formula & symmetry & theory & theoretical smallest direct gap [eV] \\
\hline
Be4CdMgTe6 & P3m1, no. 156 & HSEsol & 2.504 \\